- BaCa3Al8 [R3m, No. 160], neutral vacancy on the Al sublattice (V_Al) (site 3 of 4), 48-atom simulation cell, with respect to the elemental phases: mBEEF (remark: doubtful: it includes the strain energy of another functional's geometry) formation energy 1.07 eV
- V2Al3 [C2/m, No. 12], neutral vacancy on the vanadium sublattice (v_V), 30-atom simulation cell, V-rich chemical potentials: r2SCAN formation energy 2.22 eV
- TaNbRu4Co2 [P4/mmm, No. 123], neutral Nb antisite on the Ta site (Nb_Ta), 32-atom simulation cell, with respect to the elemental phases: r2SCAN formation energy 0.22 eV
- HgZn4S2Te3 [Cm, No. 8], neutral vacancy on the S sublattice (V_S) (next to 4 Zn), 30-atom simulation cell, with respect to the elemental phases: AM05 (remark: doubtful: it includes the strain energy of another functional's geometry) formation energy 3.61 eV
- PdAl6Ge2 [P31m, No. 157], neutral Ge antisite on the Al site (Ge_Al) (11-fold site), 27-atom simulation cell, with respect to the elemental phases: PBEsol formation energy 0.38 eV
- MgCr6P4 [P-6m2, No. 187], neutral vacancy on the P sublattice (V_P) (9-fold site), 33-atom simulation cell, with respect to the elemental phases: r2SCAN (remark: doubtful: it includes the strain energy of another functional's geometry) formation energy 2.74 eV
- Sr2MgAu3Ga4 [P-4m2, No. 115], neutral vacancy on the Au sublattice (V_Au) (5-fold site), 30-atom simulation cell, with respect to the elemental phases: r2SCAN-L (remark: doubtful: it includes the strain energy of another functional's geometry) formation energy 1.15 eV
- CsNa2Bi [R-3m, No. 166], neutral vacancy on the Cs sublattice (V_Cs), 32-atom simulation cell, with respect to the elemental phases: PET-OMat-S (machine-learned potential) formation energy 1.03 eV
- Cd2Hg2Se3Te [P1], neutral Se vacancy (site 3 of 3), 32-atom cell, from the pure elements: PBEsol formation energy 1.52 eV
- TaNbN2 [P-3m1, No. 164], neutral vacancy on the N sublattice (V_N), 36-atom simulation cell, with respect to the elemental phases: MS-PBEl (remark: doubtful: it includes the strain energy of another functional's geometry) formation energy 3.41 eV
- Ga5Al2Sb7 [P1, No. 1], neutral Sb antisite on the Ga site (Sb_Ga) (site 2 of 3), 28-atom simulation cell, with respect to the elemental phases: SevenNet-0+D3(BJ) (machine-learned potential) formation energy 0.99 eV
- TiMo3S7Se [Pm, No. 6], neutral vacancy on the S sublattice (V_S) (site 3 of 7), 24-atom simulation cell, with respect to the elemental phases: r2SCAN (remark: doubtful: it includes the strain energy of another functional's geometry) formation energy 2.28 eV
- NiCu5Al2 [P4/mmm, No. 123], neutral vacancy on the Al sublattice (V_Al) (next to 8 Cu and 4 Ni), 32-atom simulation cell, with respect to the elemental phases: PBEsol formation energy 2.77 eV
- MgCdZn4Te6 [P3m1, No. 156], neutral vacancy on the Te sublattice (V_Te) (site 1 of 6), 48-atom simulation cell, with respect to the elemental phases: optB86b-vdW (remark: doubtful: it includes the strain energy of another functional's geometry) formation energy 2.03 eV
- NaAg2BiBr6 [R3], neutral H interstitial, 30-atom cell, from the pure elements: MACE-MPA-0 (machine-learned potential) formation energy 1.16 eV
- In4Ga3As2Sb5 [P1, No. 1], neutral Ga antisite on the As site (Ga_As) (next to 1 Ga and 5 In), 28-atom simulation cell, with respect to the elemental phases: LDA (remark: doubtful: it includes the strain energy of another functional's geometry) formation energy 0.41 eV
- Ca2Zn7Al [P-4m2, No. 115], neutral vacancy on the Zn sublattice (V_Zn) (site 3 of 5), 30-atom simulation cell, with respect to the elemental phases: r2SCAN formation energy 1.39 eV
- Pb7F12Cl2 [P-6], neutral Pb vacancy (next to 7 F), 42-atom cell, from the pure elements: r2SCAN+rVV10 formation energy 5.99 eV
- VPd12Ag3 [P4/mmm, No. 123], neutral vanadium antisite on the Ag site (site 1 of 2), 32-atom simulation cell, with respect to the elemental phases: MS-PBEl (remark: doubtful: it includes the strain energy of another functional's geometry) formation energy -1.28 eV
- MgAg2MnO4 [P2/m, No. 10], neutral Ag antisite on the Mn site (Ag_Mn), 32-atom simulation cell, with respect to the elemental phases: PBEsol formation energy 5.87 eV
- Fe2Pt [Fd-3m, No. 227], neutral vacancy on the Fe sublattice (V_Fe), 24-atom simulation cell, Pt-rich chemical potentials: r2SCAN formation energy 0.58 eV
- KNa2Ag3P2 [R-3m, No. 166], neutral vacancy on the K sublattice (V_K), 32-atom simulation cell, with respect to the elemental phases: HSE06 (remark: doubtful: it includes the strain energy of another functional's geometry) formation energy 2.05 eV
- CsLaCdTe3 [Cmcm, No. 63], neutral vacancy on the Te sublattice (V_Te) (5-fold site), 36-atom simulation cell, with respect to the elemental phases: WC (remark: doubtful: it includes the strain energy of another functional's geometry) formation energy 2.39 eV
- Ba2Ag3ZnAl4 [P-4m2, No. 115], neutral native Ba interstitial (Ba_i), 30-atom simulation cell, with respect to the elemental phases: BEEF-vdW (remark: doubtful: it includes the strain energy of another functional's geometry) formation energy 2.67 eV